{"formula": "SrCa3Zn8", "sg": "Cm", "case": "neutral Zn vacancy (site 2 of 4), 36-atom cell", "xc": "DFT-LDA", "density of states within about 0.4 eV of the Fermi level [states/eV per atom]": 0.558}
{"formula": "BaAuAl2Ge", "sg": "I4mm", "case": "Si substituting for Ge, 1 in 5", "xc": "HSE03", "density of states within about 0.4 eV of the Fermi level [states/eV per atom]": 0.282}